triclinic ordered Hf₀.₈₇₅Ti₀.₁₂₅O₂ (space group P1) by HSE06 -> largest eigenvalue of the κl tensor at 300 K (HSE06 + BTE) 4.04 W/mK